Relaxed structures from a DFT study of the reaction B(CH3)3(g) → B(CH3)2* + CH3* (dissociative adsorption; B(CH3)2 goes to the C atom and CH3 to the Si atom) at an atom of a step's edge and the lower terrace's nearest (bare C and bare Si) on otherwise H-covered 4H-SiC(0001) with bilayer steps

They can include metastable forms and reference structures, such as a clean host or a free molecule. Learned potentials proposed many of the starting structures, and made any amorphous part.

A slab (BC83H71Si80), relaxed in r2SCAN+rVV10 with the first 96 atoms held:
235
Lattice="12.2996 0 0 0 21.3035 0 0 0 25" pbc="T T F"
H 0 1.775 6
H 3.075 1.775 6
H 6.15 1.775 6
H 9.225 1.775 6
H 1.537 4.438 6
H 4.612 4.438 6
H 7.687 4.438 6
H 10.762 4.438 6
H 0 7.101 6
H 3.075 7.101 6
H 6.15 7.101 6
H 9.225 7.101 6
H 1.537 9.764 6
H 4.612 9.764 6
H 7.687 9.764 6
H 10.762 9.764 6
H 0 12.427 6
H 3.075 12.427 6
H 6.15 12.427 6
H 9.225 12.427 6
H 1.537 15.09 6
H 4.612 15.09 6
H 7.687 15.09 6
H 10.762 15.09 6
H 0 17.753 6
H 3.075 17.753 6
H 6.15 17.753 6
H 9.225 17.753 6
H 1.537 20.416 6
H 4.612 20.416 6
H 7.687 20.416 6
H 10.762 20.416 6
C 0 1.775 7.08
C 3.075 1.775 7.08
C 6.15 1.775 7.08
C 9.225 1.775 7.08
C 1.537 4.438 7.08
C 4.612 4.438 7.08
C 7.687 4.438 7.08
C 10.762 4.438 7.08
C 0 7.101 7.08
C 3.075 7.101 7.08
C 6.15 7.101 7.08
C 9.225 7.101 7.08
C 1.537 9.764 7.08
C 4.612 9.764 7.08
C 7.687 9.764 7.08
C 10.762 9.764 7.08
C 0 12.427 7.08
C 3.075 12.427 7.08
C 6.15 12.427 7.08
C 9.225 12.427 7.08
C 1.537 15.09 7.08
C 4.612 15.09 7.08
C 7.687 15.09 7.08
C 10.762 15.09 7.08
C 0 17.753 7.08
C 3.075 17.753 7.08
C 6.15 17.753 7.08
C 9.225 17.753 7.08
C 1.537 20.416 7.08
C 4.612 20.416 7.08
C 7.687 20.416 7.08
C 10.762 20.416 7.08
Si 0 0 7.707
Si 3.075 0 7.707
Si 6.15 0 7.707
Si 9.225 0 7.707
Si 1.537 2.663 7.707
Si 4.612 2.663 7.707
Si 7.687 2.663 7.707
Si 10.762 2.663 7.707
Si 0 5.326 7.707
Si 3.075 5.326 7.707
Si 6.15 5.326 7.707
Si 9.225 5.326 7.707
Si 1.537 7.989 7.707
Si 4.612 7.989 7.707
Si 7.687 7.989 7.707
Si 10.762 7.989 7.707
Si 0 10.652 7.707
Si 3.075 10.652 7.707
Si 6.15 10.652 7.707
Si 9.225 10.652 7.707
Si 1.537 13.315 7.707
Si 4.612 13.315 7.707
Si 7.687 13.315 7.707
Si 10.762 13.315 7.707
Si 0 15.978 7.707
Si 3.075 15.978 7.707
Si 6.15 15.978 7.707
Si 9.225 15.978 7.707
Si 1.537 18.641 7.707
Si 4.612 18.641 7.707
Si 7.687 18.641 7.707
Si 10.762 18.641 7.707
C 0 0.002 9.545
C 3.075 0.002 9.545
C 6.15 0.003 9.545
C 9.224 0.004 9.545
C 1.538 2.643 9.577
C 4.613 2.643 9.577
C 7.686 2.646 9.578
C 10.762 2.644 9.578
C 0 5.29 9.599
C 3.077 5.289 9.592
C 6.147 5.296 9.6
C 9.225 5.29 9.599
C 1.539 7.963 9.597
C 4.612 7.996 9.633
C 7.687 7.96 9.597
C 10.763 7.963 9.602
C 0.003 10.64 9.611
C 6.15 10.648 9.627
C 9.226 10.64 9.609
C 3.079 10.662 9.648
C 1.528 13.332 9.591
C 4.613 13.332 9.583
C 7.695 13.326 9.583
C 10.76 13.319 9.596
C 3.074 15.996 9.602
C 6.157 16.001 9.592
C 9.225 15.996 9.6
C 12.289 16.003 9.589
C 1.537 18.675 9.649
C 4.613 18.675 9.649
C 7.688 18.677 9.649
C 10.76 18.678 9.648
Si 0 1.751 10.171
Si 3.075 1.751 10.171
Si 6.15 1.751 10.171
Si 9.224 1.753 10.171
Si 1.539 4.393 10.225
Si 4.612 4.394 10.226
Si 7.686 4.397 10.228
Si 10.762 4.393 10.228
Si 0.001 7.058 10.231
Si 3.077 7.058 10.221
Si 6.147 7.066 10.234
Si 9.225 7.058 10.231
Si 1.541 9.735 10.249
Si 7.69 9.733 10.239
Si 10.764 9.739 10.244
Si 6.156 12.445 10.184
Si 9.222 12.427 10.203
Si 12.298 12.428 10.202
Si 3.07 12.465 10.235
Si 1.521 15.115 10.199
Si 4.624 15.11 10.201
Si 7.689 15.102 10.208
Si 10.761 15.101 10.211
Si 3.075 17.773 10.245
Si 6.152 17.772 10.242
Si 9.225 17.772 10.244
Si 12.296 17.773 10.241
Si 4.617 9.784 10.342
Si 1.537 20.493 10.255
Si 4.613 20.493 10.256
Si 7.688 20.494 10.255
Si 10.761 20.494 10.255
H 6.175 12.531 11.656
H 9.212 12.46 11.697
H 12.289 12.458 11.695
H 4.666 15.137 11.689
H 7.682 15.087 11.699
H 10.769 15.096 11.702
H 1.469 15.163 11.686
H 3.075 17.738 11.737
H 6.152 17.732 11.734
H 9.225 17.737 11.736
H 12.296 17.731 11.733
C 0 1.575 12.047
C 3.075 1.576 12.047
C 6.15 1.577 12.047
C 9.224 1.577 12.047
C 1.536 4.274 12.111
C 4.613 4.276 12.113
C 7.686 4.281 12.115
C 10.762 4.275 12.115
C 3.073 6.948 12.086
C 6.148 6.974 12.117
C 9.228 6.967 12.118
C 12.296 6.965 12.118
C 1.533 9.578 12.119
C 7.7 9.592 12.103
C 10.764 9.616 12.119
C 3.097 12.751 12.081
Si 1.538 0.508 12.345
Si 4.613 0.509 12.345
Si 7.687 0.509 12.345
Si 10.761 0.509 12.345
C 4.6 9.696 12.299
H 2.926 13.811 12.275
H 1.517 10.583 12.548
H 7.739 10.602 12.518
H 4.087 12.546 12.488
H 10.765 10.625 12.555
Si 0 3.348 12.716
Si 3.075 3.35 12.716
Si 6.15 3.351 12.717
Si 9.223 3.351 12.718
Si 1.539 6.061 12.723
Si 4.608 6.065 12.721
Si 7.687 6.069 12.733
Si 10.762 6.061 12.732
Si 9.232 8.739 12.743
Si 12.293 8.733 12.749
H 2.349 12.213 12.651
Si 3.063 8.692 12.759
Si 6.17 8.738 12.769
H 6.78 11.787 13.339
B 4.654 10.806 13.48
H 1.538 21.19 13.696
H 4.613 21.191 13.696
H 7.687 21.191 13.696
H 10.76 21.191 13.696
C 5.905 11.668 13.964
H 0.002 3.34 14.207
H 3.074 3.342 14.206
H 6.149 3.342 14.208
H 9.223 3.342 14.208
H 1.553 6.078 14.214
H 4.595 6.09 14.213
H 7.686 6.08 14.224
H 10.762 6.073 14.224
H 2.984 8.493 14.227
H 12.29 8.747 14.24
H 9.225 8.753 14.234
H 5.57 12.673 14.234
H 6.247 8.672 14.258
H 2.507 10.67 14.404
C 3.538 10.946 14.614
H 6.233 11.22 14.912
H 3.537 11.967 15.002
H 3.855 10.308 15.448

A slab (BC83H71Si80), relaxed in r2SCAN+rVV10 with the first 96 atoms held:
235
Lattice="12.2996 0 0 0 21.3035 0 0 0 25" pbc="T T F"
H 0 1.775 6
H 3.075 1.775 6
H 6.15 1.775 6
H 9.225 1.775 6
H 1.537 4.438 6
H 4.612 4.438 6
H 7.687 4.438 6
H 10.762 4.438 6
H 0 7.101 6
H 3.075 7.101 6
H 6.15 7.101 6
H 9.225 7.101 6
H 1.537 9.764 6
H 4.612 9.764 6
H 7.687 9.764 6
H 10.762 9.764 6
H 0 12.427 6
H 3.075 12.427 6
H 6.15 12.427 6
H 9.225 12.427 6
H 1.537 15.09 6
H 4.612 15.09 6
H 7.687 15.09 6
H 10.762 15.09 6
H 0 17.753 6
H 3.075 17.753 6
H 6.15 17.753 6
H 9.225 17.753 6
H 1.537 20.416 6
H 4.612 20.416 6
H 7.687 20.416 6
H 10.762 20.416 6
C 0 1.775 7.08
C 3.075 1.775 7.08
C 6.15 1.775 7.08
C 9.225 1.775 7.08
C 1.537 4.438 7.08
C 4.612 4.438 7.08
C 7.687 4.438 7.08
C 10.762 4.438 7.08
C 0 7.101 7.08
C 3.075 7.101 7.08
C 6.15 7.101 7.08
C 9.225 7.101 7.08
C 1.537 9.764 7.08
C 4.612 9.764 7.08
C 7.687 9.764 7.08
C 10.762 9.764 7.08
C 0 12.427 7.08
C 3.075 12.427 7.08
C 6.15 12.427 7.08
C 9.225 12.427 7.08
C 1.537 15.09 7.08
C 4.612 15.09 7.08
C 7.687 15.09 7.08
C 10.762 15.09 7.08
C 0 17.753 7.08
C 3.075 17.753 7.08
C 6.15 17.753 7.08
C 9.225 17.753 7.08
C 1.537 20.416 7.08
C 4.612 20.416 7.08
C 7.687 20.416 7.08
C 10.762 20.416 7.08
Si 0 0 7.707
Si 3.075 0 7.707
Si 6.15 0 7.707
Si 9.225 0 7.707
Si 1.537 2.663 7.707
Si 4.612 2.663 7.707
Si 7.687 2.663 7.707
Si 10.762 2.663 7.707
Si 0 5.326 7.707
Si 3.075 5.326 7.707
Si 6.15 5.326 7.707
Si 9.225 5.326 7.707
Si 1.537 7.989 7.707
Si 4.612 7.989 7.707
Si 7.687 7.989 7.707
Si 10.762 7.989 7.707
Si 0 10.652 7.707
Si 3.075 10.652 7.707
Si 6.15 10.652 7.707
Si 9.225 10.652 7.707
Si 1.537 13.315 7.707
Si 4.612 13.315 7.707
Si 7.687 13.315 7.707
Si 10.762 13.315 7.707
Si 0 15.978 7.707
Si 3.075 15.978 7.707
Si 6.15 15.978 7.707
Si 9.225 15.978 7.707
Si 1.537 18.641 7.707
Si 4.612 18.641 7.707
Si 7.687 18.641 7.707
Si 10.762 18.641 7.707
C 0 0.002 9.545
C 3.075 0.002 9.545
C 6.15 0.003 9.545
C 9.224 0.004 9.545
C 1.538 2.643 9.577
C 4.613 2.643 9.577
C 7.686 2.646 9.578
C 10.762 2.644 9.578
C 0 5.29 9.599
C 3.077 5.289 9.592
C 6.147 5.296 9.6
C 9.225 5.29 9.599
C 1.539 7.963 9.597
C 4.612 7.996 9.633
C 7.687 7.96 9.597
C 10.763 7.963 9.602
C 0.003 10.641 9.611
C 6.15 10.648 9.627
C 9.226 10.64 9.609
C 3.079 10.662 9.648
C 1.528 13.332 9.591
C 4.613 13.332 9.582
C 7.695 13.326 9.583
C 10.76 13.319 9.596
C 3.074 15.996 9.602
C 6.157 16.001 9.592
C 9.225 15.996 9.6
C 12.289 16.003 9.589
C 1.537 18.675 9.649
C 4.613 18.675 9.649
C 7.688 18.677 9.649
C 10.76 18.678 9.648
Si 0 1.751 10.171
Si 3.075 1.751 10.171
Si 6.15 1.751 10.171
Si 9.224 1.752 10.171
Si 1.539 4.393 10.225
Si 4.612 4.393 10.226
Si 7.686 4.397 10.228
Si 10.762 4.393 10.228
Si 0.001 7.058 10.231
Si 3.077 7.057 10.221
Si 6.147 7.066 10.234
Si 9.225 7.058 10.231
Si 1.541 9.735 10.25
Si 7.69 9.733 10.239
Si 10.764 9.739 10.244
Si -0.001 12.428 10.203
Si 6.156 12.445 10.184
Si 9.222 12.427 10.203
Si 3.07 12.466 10.235
Si 1.521 15.115 10.199
Si 4.623 15.11 10.201
Si 7.689 15.102 10.208
Si 10.761 15.101 10.211
Si 3.075 17.773 10.245
Si 6.152 17.772 10.242
Si 9.225 17.772 10.244
Si 12.296 17.773 10.241
Si 4.617 9.784 10.342
Si 1.537 20.493 10.255
Si 4.613 20.493 10.256
Si 7.688 20.494 10.255
Si 10.761 20.494 10.255
H 6.175 12.531 11.655
H 9.212 12.461 11.697
H 12.289 12.458 11.696
H 4.664 15.138 11.688
H 7.683 15.087 11.699
H 10.769 15.096 11.702
H 1.47 15.163 11.686
H 3.075 17.738 11.737
H 6.152 17.732 11.734
H 9.225 17.737 11.736
H 12.297 17.731 11.733
C 0 1.575 12.047
C 3.075 1.576 12.047
C 6.15 1.577 12.047
C 9.224 1.577 12.047
C 1.536 4.274 12.111
C 4.613 4.276 12.113
C 7.686 4.281 12.115
C 10.762 4.275 12.115
C 3.073 6.948 12.086
C 6.148 6.974 12.117
C 9.228 6.967 12.118
C 12.296 6.965 12.118
C 1.533 9.578 12.119
C 7.7 9.592 12.104
C 10.764 9.616 12.119
C 3.099 12.75 12.081
Si 1.538 0.508 12.345
Si 4.613 0.509 12.345
Si 7.687 0.509 12.345
Si 10.761 0.509 12.345
C 4.601 9.696 12.299
H 2.918 13.807 12.279
H 1.516 10.582 12.549
H 7.738 10.601 12.519
H 4.093 12.554 12.484
H 10.765 10.624 12.556
Si 0 3.348 12.716
Si 3.075 3.35 12.716
Si 6.15 3.35 12.717
Si 9.223 3.35 12.718
Si 1.539 6.061 12.722
Si 4.608 6.065 12.721
Si 7.687 6.069 12.733
Si 10.762 6.061 12.732
Si 9.232 8.738 12.743
Si 12.293 8.733 12.749
H 2.358 12.202 12.653
Si 3.063 8.692 12.759
Si 6.17 8.737 12.769
H 6.776 11.792 13.332
B 4.655 10.804 13.482
H 1.538 21.19 13.696
H 4.613 21.191 13.696
H 7.687 21.191 13.696
H 10.761 21.19 13.696
C 5.908 11.664 13.965
H 0.002 3.34 14.207
H 3.074 3.342 14.206
H 6.149 3.342 14.208
H 9.223 3.342 14.208
H 1.553 6.078 14.214
H 4.595 6.09 14.213
H 7.686 6.079 14.224
H 10.762 6.073 14.224
H 2.986 8.493 14.227
H 12.29 8.746 14.24
H 9.226 8.753 14.234
H 6.246 8.671 14.258
H 5.573 12.665 14.25
H 2.509 10.664 14.409
C 3.539 10.944 14.616
H 6.246 11.206 14.904
H 3.536 11.967 15
H 3.858 10.31 15.452

A slab (BC83H71Si80), relaxed in r2SCAN+rVV10 with the first 96 atoms held:
235
Lattice="12.2996 0 0 0 21.3035 0 0 0 25" pbc="T T F"
H 0 1.775 6
H 3.075 1.775 6
H 6.15 1.775 6
H 9.225 1.775 6
H 1.537 4.438 6
H 4.612 4.438 6
H 7.687 4.438 6
H 10.762 4.438 6
H 0 7.101 6
H 3.075 7.101 6
H 6.15 7.101 6
H 9.225 7.101 6
H 1.537 9.764 6
H 4.612 9.764 6
H 7.687 9.764 6
H 10.762 9.764 6
H 0 12.427 6
H 3.075 12.427 6
H 6.15 12.427 6
H 9.225 12.427 6
H 1.537 15.09 6
H 4.612 15.09 6
H 7.687 15.09 6
H 10.762 15.09 6
H 0 17.753 6
H 3.075 17.753 6
H 6.15 17.753 6
H 9.225 17.753 6
H 1.537 20.416 6
H 4.612 20.416 6
H 7.687 20.416 6
H 10.762 20.416 6
C 0 1.775 7.08
C 3.075 1.775 7.08
C 6.15 1.775 7.08
C 9.225 1.775 7.08
C 1.537 4.438 7.08
C 4.612 4.438 7.08
C 7.687 4.438 7.08
C 10.762 4.438 7.08
C 0 7.101 7.08
C 3.075 7.101 7.08
C 6.15 7.101 7.08
C 9.225 7.101 7.08
C 1.537 9.764 7.08
C 4.612 9.764 7.08
C 7.687 9.764 7.08
C 10.762 9.764 7.08
C 0 12.427 7.08
C 3.075 12.427 7.08
C 6.15 12.427 7.08
C 9.225 12.427 7.08
C 1.537 15.09 7.08
C 4.612 15.09 7.08
C 7.687 15.09 7.08
C 10.762 15.09 7.08
C 0 17.753 7.08
C 3.075 17.753 7.08
C 6.15 17.753 7.08
C 9.225 17.753 7.08
C 1.537 20.416 7.08
C 4.612 20.416 7.08
C 7.687 20.416 7.08
C 10.762 20.416 7.08
Si 0 0 7.707
Si 3.075 0 7.707
Si 6.15 0 7.707
Si 9.225 0 7.707
Si 1.537 2.663 7.707
Si 4.612 2.663 7.707
Si 7.687 2.663 7.707
Si 10.762 2.663 7.707
Si 0 5.326 7.707
Si 3.075 5.326 7.707
Si 6.15 5.326 7.707
Si 9.225 5.326 7.707
Si 1.537 7.989 7.707
Si 4.612 7.989 7.707
Si 7.687 7.989 7.707
Si 10.762 7.989 7.707
Si 0 10.652 7.707
Si 3.075 10.652 7.707
Si 6.15 10.652 7.707
Si 9.225 10.652 7.707
Si 1.537 13.315 7.707
Si 4.612 13.315 7.707
Si 7.687 13.315 7.707
Si 10.762 13.315 7.707
Si 0 15.978 7.707
Si 3.075 15.978 7.707
Si 6.15 15.978 7.707
Si 9.225 15.978 7.707
Si 1.537 18.641 7.707
Si 4.612 18.641 7.707
Si 7.687 18.641 7.707
Si 10.762 18.641 7.707
C 0 0.005 9.546
C 3.075 0.005 9.546
C 6.15 0.005 9.546
C 9.225 0.006 9.546
C 1.538 2.647 9.578
C 4.613 2.647 9.578
C 7.687 2.648 9.578
C 10.762 2.648 9.578
C 0 5.295 9.6
C 3.075 5.293 9.599
C 6.15 5.295 9.601
C 9.225 5.295 9.601
C 1.539 7.966 9.599
C 4.612 7.965 9.601
C 7.688 7.966 9.603
C 10.762 7.966 9.603
C 0.001 10.642 9.608
C 6.15 10.638 9.602
C 9.225 10.643 9.609
C 3.077 10.661 9.634
C 1.54 13.322 9.608
C 4.616 13.324 9.609
C 7.691 13.321 9.589
C 10.759 13.323 9.589
C 3.074 15.995 9.6
C 6.157 16.001 9.59
C 9.224 15.995 9.601
C 12.291 16.001 9.589
C 1.537 18.676 9.65
C 4.613 18.676 9.65
C 7.688 18.679 9.649
C 10.761 18.678 9.649
Si 0 1.755 10.172
Si 3.075 1.754 10.172
Si 6.15 1.755 10.172
Si 9.225 1.755 10.172
Si 1.538 4.398 10.229
Si 4.613 4.398 10.229
Si 7.688 4.398 10.23
Si 10.762 4.398 10.23
Si 0.001 7.064 10.232
Si 3.075 7.062 10.23
Si 6.15 7.064 10.233
Si 9.225 7.064 10.234
Si 1.54 9.741 10.242
Si 4.612 9.741 10.243
Si 7.687 9.742 10.243
Si 10.763 9.743 10.244
Si 6.158 12.422 10.194
Si 9.225 12.429 10.203
Si 12.292 12.429 10.196
Si 1.523 15.112 10.203
Si 4.624 15.113 10.201
Si 7.687 15.099 10.209
Si 10.761 15.101 10.209
Si 3.075 17.772 10.245
Si 6.152 17.773 10.242
Si 9.224 17.772 10.245
Si 12.297 17.773 10.242
Si 3.086 12.449 10.292
Si 1.537 20.495 10.257
Si 4.613 20.496 10.257
Si 7.688 20.496 10.257
Si 10.762 20.496 10.257
H 6.202 12.419 11.674
H 9.225 12.467 11.696
H 12.231 12.452 11.687
H 7.677 15.089 11.701
H 10.77 15.091 11.7
H 1.473 15.174 11.689
H 4.657 15.172 11.688
H 3.075 17.735 11.736
H 6.152 17.73 11.734
H 9.224 17.737 11.737
H 12.297 17.73 11.733
C 0 1.584 12.048
C 3.075 1.584 12.048
C 6.15 1.584 12.048
C 9.225 1.584 12.048
C 1.538 4.288 12.116
C 4.613 4.288 12.116
C 7.688 4.289 12.117
C 10.762 4.289 12.117
C 3.076 6.981 12.114
C 6.152 6.983 12.121
C 9.225 6.988 12.121
C 12.298 6.982 12.12
C 1.533 9.61 12.112
C 4.618 9.612 12.117
C 7.687 9.631 12.119
C 10.763 9.63 12.12
H 3.08 13.845 12.146
C 2.951 12.75 12.17
Si 1.537 0.517 12.346
Si 4.613 0.517 12.346
Si 7.688 0.516 12.346
Si 10.762 0.516 12.346
H 1.877 12.612 12.346
H 1.525 10.622 12.527
H 4.643 10.628 12.531
H 7.684 10.645 12.543
H 10.766 10.643 12.545
Si 0 3.36 12.719
Si 3.075 3.359 12.718
Si 6.15 3.359 12.719
Si 9.225 3.359 12.719
Si 1.538 6.079 12.731
Si 4.612 6.079 12.732
Si 7.689 6.079 12.734
Si 10.761 6.079 12.734
Si 3.074 8.754 12.747
Si 9.225 8.765 12.749
Si 12.297 8.756 12.748
Si 6.155 8.756 12.75
H 5.53 13.736 13.244
B 3.692 12.412 13.518
H 1.537 21.199 13.698
H 4.613 21.199 13.698
H 7.687 21.199 13.698
H 10.762 21.199 13.698
C 5.098 12.999 13.918
H 5.829 12.187 14.029
H 0 3.348 14.209
H 3.075 3.348 14.209
H 6.15 3.348 14.209
H 9.225 3.347 14.209
H 1.541 6.09 14.223
H 4.609 6.09 14.223
H 7.689 6.088 14.226
H 10.762 6.088 14.225
H 3.075 8.729 14.235
H 0 8.765 14.239
H 6.155 8.766 14.242
H 9.224 8.77 14.24
H 2.059 11.082 14.434
C 2.914 11.708 14.689
H 5.031 13.441 14.919
H 2.508 12.542 15.282
H 3.561 11.159 15.378

A slab (BC83H71Si80), relaxed in r2SCAN+rVV10 with the first 96 atoms held:
235
Lattice="12.2996 0 0 0 21.3035 0 0 0 25" pbc="T T F"
H 0 1.775 6
H 3.075 1.775 6
H 6.15 1.775 6
H 9.225 1.775 6
H 1.537 4.438 6
H 4.612 4.438 6
H 7.687 4.438 6
H 10.762 4.438 6
H 0 7.101 6
H 3.075 7.101 6
H 6.15 7.101 6
H 9.225 7.101 6
H 1.537 9.764 6
H 4.612 9.764 6
H 7.687 9.764 6
H 10.762 9.764 6
H 0 12.427 6
H 3.075 12.427 6
H 6.15 12.427 6
H 9.225 12.427 6
H 1.537 15.09 6
H 4.612 15.09 6
H 7.687 15.09 6
H 10.762 15.09 6
H 0 17.753 6
H 3.075 17.753 6
H 6.15 17.753 6
H 9.225 17.753 6
H 1.537 20.416 6
H 4.612 20.416 6
H 7.687 20.416 6
H 10.762 20.416 6
C 0 1.775 7.08
C 3.075 1.775 7.08
C 6.15 1.775 7.08
C 9.225 1.775 7.08
C 1.537 4.438 7.08
C 4.612 4.438 7.08
C 7.687 4.438 7.08
C 10.762 4.438 7.08
C 0 7.101 7.08
C 3.075 7.101 7.08
C 6.15 7.101 7.08
C 9.225 7.101 7.08
C 1.537 9.764 7.08
C 4.612 9.764 7.08
C 7.687 9.764 7.08
C 10.762 9.764 7.08
C 0 12.427 7.08
C 3.075 12.427 7.08
C 6.15 12.427 7.08
C 9.225 12.427 7.08
C 1.537 15.09 7.08
C 4.612 15.09 7.08
C 7.687 15.09 7.08
C 10.762 15.09 7.08
C 0 17.753 7.08
C 3.075 17.753 7.08
C 6.15 17.753 7.08
C 9.225 17.753 7.08
C 1.537 20.416 7.08
C 4.612 20.416 7.08
C 7.687 20.416 7.08
C 10.762 20.416 7.08
Si 0 0 7.707
Si 3.075 0 7.707
Si 6.15 0 7.707
Si 9.225 0 7.707
Si 1.537 2.663 7.707
Si 4.612 2.663 7.707
Si 7.687 2.663 7.707
Si 10.762 2.663 7.707
Si 0 5.326 7.707
Si 3.075 5.326 7.707
Si 6.15 5.326 7.707
Si 9.225 5.326 7.707
Si 1.537 7.989 7.707
Si 4.612 7.989 7.707
Si 7.687 7.989 7.707
Si 10.762 7.989 7.707
Si 0 10.652 7.707
Si 3.075 10.652 7.707
Si 6.15 10.652 7.707
Si 9.225 10.652 7.707
Si 1.537 13.315 7.707
Si 4.612 13.315 7.707
Si 7.687 13.315 7.707
Si 10.762 13.315 7.707
Si 0 15.978 7.707
Si 3.075 15.978 7.707
Si 6.15 15.978 7.707
Si 9.225 15.978 7.707
Si 1.537 18.641 7.707
Si 4.612 18.641 7.707
Si 7.687 18.641 7.707
Si 10.762 18.641 7.707
C 0 0.007 9.546
C 3.075 0.008 9.546
C 6.15 0.008 9.546
C 9.225 0.007 9.546
C 1.537 2.651 9.578
C 4.612 2.652 9.579
C 7.687 2.651 9.578
C 10.762 2.65 9.578
C 0 5.298 9.601
C 3.074 5.3 9.602
C 6.15 5.299 9.602
C 9.225 5.298 9.601
C 1.536 7.969 9.604
C 4.613 7.964 9.597
C 7.687 7.97 9.603
C 10.762 7.969 9.603
C 0 10.645 9.609
C 3.072 10.632 9.601
C 6.151 10.647 9.605
C 9.224 10.645 9.608
C 1.537 13.321 9.604
C 4.619 13.323 9.602
C 7.688 13.321 9.594
C 10.763 13.321 9.595
C 0.001 15.994 9.6
C 3.075 15.994 9.6
C 6.15 15.995 9.6
C 9.225 15.994 9.601
C 1.538 18.677 9.649
C 4.613 18.677 9.649
C 7.688 18.677 9.649
C 10.762 18.677 9.649
Si 0 1.758 10.172
Si 3.075 1.758 10.172
Si 6.15 1.758 10.172
Si 9.225 1.757 10.172
Si 1.537 4.402 10.231
Si 4.612 4.404 10.231
Si 7.687 4.402 10.23
Si 10.762 4.402 10.23
Si -0.001 7.067 10.235
Si 3.075 7.07 10.238
Si 6.15 7.069 10.237
Si 9.224 7.068 10.234
Si 1.534 9.742 10.246
Si 7.686 9.745 10.244
Si 10.761 9.745 10.244
Si 4.613 9.755 10.237
Si 3.082 12.414 10.189
Si 6.154 12.426 10.214
Si 9.224 12.429 10.207
Si 12.297 12.427 10.212
Si 1.539 15.103 10.22
Si 4.613 15.104 10.219
Si 7.687 15.099 10.215
Si 10.763 15.1 10.215
Si 0 17.772 10.245
Si 3.075 17.772 10.244
Si 6.15 17.772 10.244
Si 9.225 17.772 10.245
Si 1.538 20.498 10.258
Si 4.612 20.498 10.258
Si 7.687 20.498 10.258
Si 10.762 20.497 10.257
H 6.156 12.452 11.702
H 9.223 12.464 11.699
H 12.294 12.462 11.703
H 1.539 15.098 11.71
H 4.613 15.103 11.708
H 7.685 15.088 11.706
H 10.763 15.092 11.705
H 0 17.736 11.736
H 3.074 17.738 11.736
H 6.151 17.739 11.736
H 9.225 17.736 11.736
C 0 1.589 12.048
C 3.075 1.591 12.048
C 6.149 1.591 12.048
C 9.225 1.589 12.048
C 1.536 4.295 12.118
C 4.612 4.299 12.119
C 7.688 4.295 12.118
C 10.762 4.296 12.118
C 3.068 6.995 12.127
C 6.154 6.994 12.125
C 9.225 6.995 12.122
C 12.298 6.996 12.122
C 4.608 9.525 12.066
C 1.53 9.646 12.121
C 7.691 9.644 12.118
C 10.76 9.639 12.12
Si 1.538 0.522 12.347
Si 4.612 0.522 12.347
Si 7.687 0.522 12.347
Si 10.762 0.521 12.347
H 1.53 10.664 12.537
H 7.695 10.658 12.541
H 10.758 10.654 12.542
Si -0.001 3.365 12.72
Si 3.074 3.367 12.72
Si 6.149 3.367 12.72
Si 9.225 3.365 12.72
Si 1.532 6.087 12.738
Si 4.611 6.094 12.738
Si 7.69 6.087 12.737
Si 10.761 6.088 12.735
Si 3.065 8.789 12.76
Si 6.156 8.788 12.758
Si 9.223 8.773 12.75
Si 12.296 8.774 12.752
H 3.959 12.368 13.312
H 1.538 21.205 13.699
H 4.612 21.205 13.699
H 7.686 21.204 13.698
H 10.762 21.204 13.699
H 6.985 12.46 13.916
H 4.651 13.841 13.94
H 3.074 3.354 14.21
H 6.15 3.354 14.21
H 9.225 3.352 14.21
H 12.298 3.352 14.21
H 1.529 6.092 14.229
H 4.612 6.099 14.229
H 7.693 6.093 14.229
H 10.761 6.095 14.227
H 3.074 8.785 14.249
H 6.147 8.782 14.246
H 9.22 8.776 14.241
H 12.297 8.775 14.242
C 4.182 12.903 14.25
H 3.217 13.111 14.717
C 6.676 12.051 14.881
H 7.228 11.132 15.09
B 5.118 11.949 15.066
H 7.016 12.787 15.626
H 3.455 10.722 15.955
C 4.508 10.961 16.116
H 5.073 10.036 16.254
H 4.552 11.486 17.082
